First-principles data

According to DFT-r2SCAN, tetragonal Au3PSe4 (space group I-42m) has a lowest optical phonon at the zone centre (negative if imaginary) of -33.03 cm⁻¹.

At the MACE-MPA-0 (machine-learned potential) level, tetragonal HgNiYGe2 (space group I-4m2) ((001)-plane biaxial strain: +2.25%, cell clamped out of plane) shows a lowest optical phonon at the zone centre (negative if imaginary) of -50.05 cm⁻¹.

At the SevenNet-l3i5 (machine-learned potential) level, orthorhombic Al3PdRu2 (space group Cmmm) shows a lowest optical phonon at the zone centre (negative if imaginary) of 88.30 cm⁻¹.

At the DFT-r2SCAN level, reidite (zirconium silicate) (space group I41/a) (external pressure of 10 GPa) shows a lowest optical phonon at the zone centre (negative if imaginary) of 211.0 cm⁻¹, a mean electronic relative permittivity of 4.201, a long-wavelength refractive index (mean over directions) of 2.050 and a birefringence (extraordinary less ordinary index) of -0.004. Experimentally, ZrSiO4 (phase not stated) at ambient pressure has an electronic permittivity of 3.8 (refractive index squared). Experimentally, ZrSiO4 (zircon) at ambient pressure has a refractive index of 1.923 (at 589 nm, birefringent). Experimentally, ZrSiO4 (zircon, I41/amd) at ambient pressure has a size of the birefringence of 0.055 (single crystal, visible).